DFT results

(100) Ru₆VSc₅ surface in Cmmm, #65 / DFT-r2SCAN / surface energy γ 2.12 J/m2
(103) BiY₂O₂ surface in I4/mmm, #139 / DFT-r2SCAN / surface energy γ 0.84 J/m2